Computed values

At the r2SCAN level, Pb₂SiO₅(100) surface [C2/c] shows a surface energy per unit area of 0.4 J/m².

At the r2SCAN level, Pb₃In₂Te₃I₂(011) surface [Cmcm] shows a surface energy per unit area of 0.1 J/m².

According to PBEsol, the (131) surface of Th2RhCu2 [Cmcm] has a surface energy per unit area of 1.3 J/m².

At the optB88-vdW level, LiB₂C₂(0001) surface [R-3m] shows a surface energy per unit area of 0.3 J/m².

At the r2SCAN level, orthorhombic MgSiN₂(110) surface [Pna2₁] (remark: may be polar) shows a surface energy per unit area of 2.4 J/m².

According to r²SCAN+rVV10, In₇SiCAs₇S₃₂(-111) surface [P1] (remark: may be polar) has a surface energy per unit area of 0.4 J/m².

At the r2SCAN level, TiGe₂O₆(001) surface [C2] shows a surface energy per unit area of 0.6 J/m².

At the r2SCAN level, CaPd₃N(221) surface [Pm-3m] shows a surface energy per unit area of 1.1 J/m².